First-principles data

Crystal, Case, Theory, Remark, "Surface stress σs parallel to the 7.34 Å side of the cell (+ tensile, − compressive) [N/m]", "Surface stress ⊥ 7.34 Å cell edge (+ tensile, − compressive) [N/m]", Magnitude of the surface shear stress along the 7.34 Å cell edge [N/m]
"substrate-free HfO₂ film 5 cation layers thick, cut parallel to the (101) plane of the tetragonal P42/nmc crystal", "ε∥ = +3% (biaxial), both faces clean, symmetry constraints on, (hkl) in the 3.6 × 3.6 × 5.2 Å setting", r2SCAN+rVV10, not checked against measurements; keeps its phase only while its symmetry is held, 6.25, 4.34, 0.00